[PBEsol] tetragonal B₂Sc₃N₄P (I4̄m2): cell volume per atom = 12 Å³/atom
[r2SCAN+D3(BJ)] ε-Bi2O3 (Pccn): electron band mass = 0.61 m₀
[HSE06] monoclinic CsAgS₃ (C2/c), +1% (001) biaxial strain: calculated VBM–CBM gap = 2.5 eV
[OFR2] rhombohedral Sr₂TiBiS₆ (R3̄): average DOS within approximately ±0.2 eV of the Fermi level = 0.575 states/eV per atom
[MACE-MPA-0 (machine-learned potential)] monoclinic ScCr₅ (C2/m): bulk modulus K = 154 GPa
[SCAN+rVV10] cubic Mn₄Co₈SnPb₃ (Pm3̄m): average DOS within approximately ±0.4 eV of the Fermi level = 0.615 states/eV per atom, spin polarization near the Fermi level = -15.29 %, largest local spin magnetic moment μ_spin = 3.617 μ_B
[PBEsol] trigonal ZrSiC₂ (P3m1): cell volume per atom = 13 Å³/atom
[BEEF-vdW] Ba3HfZr2P6 (C2/m): ΔHf = -1.2 eV per atom
[HSE06] trigonal SnHfMoS₆ (P3m1): average DOS within approximately ±0.2 eV of the Fermi level = 0.156 states/eV per atom
[optPBE-vdW] ZnN6 (C2) (remark: doubtful): electron band mass = 1.86 m₀
[r2SCAN+D3(BJ)-ATM] monoclinic Hf₄Pd₃Au (Pm): average DOS within approximately ±0.2 eV of the Fermi level = 0.797 states/eV per atom
[HSE06+D3(BJ)] C7H3ClN2O2 (P-1), at 1.5 GPa (remark: doubtful): direction-averaged hole mass mh (harmonic mean) = 3.099 m₀
[HSE06+D3(BJ)] Lu2Br5 (P21/m): cell volume per atom = 27 Å³/atom
[LDA] orthorhombic Cu₆GaSb (Pmm2): cell volume per atom = 13 Å³/atom
[vdW-DF-C09] orthorhombic Y₂ScAlN₄ (Pmmm) (remark: doubtful: it includes the strain energy of another functional's geometry): ΔHf = -1.9 eV per atom
[r²SCAN] rhombohedral BaAl₂SnO₆ (R3̄): calculated smallest direct gap = 4.528 eV
[PBEsol] cubic ordered Cd₀.₇₅Zn₀.₂₅S (P4̄3m): cell volume per atom = 23 Å³/atom
[TASK] trigonal W₂MoCo₂Si₄ (P3m1): average DOS within approximately ±0.2 eV of the Fermi level = 0.278 states/eV per atom
[SevenNet-l3i5 (machine-learned potential)] triclinic Bi₂SO₅ (P1): frequency of the lowest Γ-point optical mode (negative values denote imaginary frequencies) = 60.19 cm^-1
[evGW@r2SCAN] triclinic C₄H₉NO₂S (P1̄): calculated smallest direct gap = 8.821 eV
[PET-OMat-S (machine-learned potential)] tetragonal InSnAs (I4mm): bulk modulus K = 28 GPa
[PBEsol] cubic Ba₂SnTiO₆ (Fm3̄m): cell volume per atom = 13 Å³/atom
[r²SCAN] hexagonal Mo₂Co₃Ni₃ (P6̄m2): ΔHf = 0.1 eV per atom
[PBEsol] rhombohedral CoIn₂SiO₆ (R3): net magnetic moment μ = 0.3 μB/atom